orthorhombic Zr2Pt [Immm, no. 71]; r2SCAN; ΔEf: -0.79 eV atom⁻¹
Al5NAs4 [Imm2]; PBEsol; ΔEf: -0.48 eV atom⁻¹
orthorhombic Ta4W4CuRu [Cmmm, no. 65]; HSE06; ΔEf: -0.11 eV atom⁻¹
rhombohedral Na2ScO6Cl [R-3, no. 148]; RPA@r²SCAN; ΔEf: -1.11 eV atom⁻¹
K6Cd3O [C2/m]; rev-vdW-DF2 (remark: doubtful: it includes the strain energy of another functional's geometry); ΔEf: -0.38 eV atom⁻¹
cubic Zr4Rh4AsP3 [P-43m, no. 215]; PBEsol; ΔEf: -1.07 eV atom⁻¹
tetragonal RhCu2Ga [P4/mmm, no. 123]; r²SCAN+SOC; ΔEf: -0.33 eV atom⁻¹
hexagonal BaNiAs [P-6m2, no. 187]; PBEsol; ΔEf: -0.73 eV atom⁻¹